Calculated properties

(010)-oriented CrLaS₃ surface (Pnma), 7.5 Å film
functional: HSEsol
highest spin moment of any atom: 2.919 Bohr magnetons

SnMn₂S₆ (C2/m)
functional: LDA
highest spin moment of any atom: 2.806 Bohr magnetons